| Crystal | Case | Functional | Remark | Result |
|---|---|---|---|---|
| GeH4 adsorption on fluorinated rutile-phase SnO2(110) (4.7 F_t and 4.7 F_br per nm²) | molecular adsorption, coverage 0.78 nm⁻² | ωB97M-V//r²SCAN+rVV10 | not checked against measurements; depends on the slab's thickness; at best metastable, as a reacted form is lower in r2SCAN+rVV10 | adsorption energy (negative if bound) -0.23 eV |
| atomic chlorine adsorbed on iridium (111) with AlCl preadsorbed at 4.8 per nm² | lateral cell area: 1.03 nm² | RPBE//rev-vdW-DF2 | the same calculation in rev-vdW-DF2 missed its lab check on clean surfaces | adsorption energy E_ads (negative = bound) -2.36 eV; change in adsorbate binding energy from the clean surface (positive = weakened, negative = strengthened) 0.21 eV |
| GaMe3 adsorbed on α-cristobalite SiO2(101) with 4.9 OCH3 per nm² | molecular adsorption, coverage 0.61 nm⁻² | r²SCAN+rVV10 | not checked against measurements; at best metastable, as a reacted form is lower in r2SCAN+rVV10 | adsorption energy (negative if bound) -0.74 eV |
| NH(CH3)2 adsorbed on clean Nb(110) | molecular adsorption, coverage 0.81 nm⁻² | vdW-DF2 | the same calculation in r2SCAN+rVV10 missed its lab check | adsorption energy (negative if bound) -0.89 eV |
| Ru(cymene)(chd) adsorbed on Ru(0001) precovered with 5.0 O per nm² | 1.59 nm² cell, chd: 1,3-cyclohexadiene, cymene: p-cymene | optB88-vdW//rev-vdW-DF2 | the same calculation in rev-vdW-DF2 missed its lab check on clean surfaces | adsorption energy E_ads (negative = bound) -1.69 eV; change in adsorbate binding energy from the clean surface (positive = weakened, negative = strengthened) 0.07 eV |
| H2 adsorbed on fluorinated anatase TiO2(101), with 5.2 terminal F and 5.2 bridging F per nm² | molecular adsorption, coverage 0.86 nm⁻² | rev-vdW-DF2//r²SCAN+rVV10 | not checked against measurements | adsorption energy (negative if bound) -0.06 eV |
| AlHF2 adsorbed on the Al-terminated NiAl(100) surface | - | RPBE//rev-vdW-DF2 | the same calculation in rev-vdW-DF2 missed its lab check | adsorption energy E_ads (negative = bound) -1.89 eV; formation energy w.r.t. Al(s) + HF(g) + H2(g) -3.97 eV |
| HfCp(NMe2)3 adsorbed on hydroxylated monoclinic HfO2(001), with 7.6 bridging OH per nm² | coverage 0.95 per nm², intact | HSE06-D3//r²SCAN+rVV10 | not checked against measurements; partly dissociated, with a bond stretched by over 18%; at best metastable, as a reacted form is lower in r2SCAN+rVV10 | adsorption energy (negative if bound) -1.57 eV |
| MoO2Br2 adsorbed on Mo(110) precovered with 23.2 B per nm² | 1.12 nm² cell | optB88-vdW//rev-vdW-DF2 | the same calculation in rev-vdW-DF2 missed its lab check on clean surfaces; a ligand has nearly left the adsorbed molecule | adsorption energy E_ads (negative = bound) -2.01 eV |
| Ti(CH3)Cl3 on the Si-terminated TiSi2(111) slab (Strukturbericht C54, initial Ti adatom density 17.6 per nm²) | lateral cell area: 1.36 nm² | RPBE//rev-vdW-DF2 | the same calculation in rev-vdW-DF2 missed its lab check on clean surfaces; the program warned about an electronic state; it may split as it lands | adsorption energy E_ads (negative = bound) -3.64 eV |
| AlH3(N(CH3)3) adsorbed on Al-terminated Al3Ti(110) precovered with 6.4 I per nm² | lateral cell area: 1.4 nm² | RPBE//rev-vdW-DF2 | the same calculation in rev-vdW-DF2 missed its lab check on clean surfaces; an adsorbed state may be short-lived; the layer has a lower arrangement that the search missed | adsorption energy E_ads (negative = bound) 0.26 eV |
| CHF3/bixbyite-Y2O3(111) (clean surface) | molecular adsorption, coverage 0.52 nm⁻² | r²SCAN+rVV10 | not checked against measurements | adsorption energy (negative if bound) -0.77 eV |